baddeleyite-type hafnia, Se atom occupying an O lattice site (Se_O), on O bonded to 3 Hf at 2.08 Å on average, magnetization 0 μB per cell at charge 0 and 1 μB per cell at charge -1 by r²SCAN (remark: one charge would lose its carrier to a band; such energies were too low in their lab check) -> vertical photoionization energy for electron emission from charge state -1 0.64 eV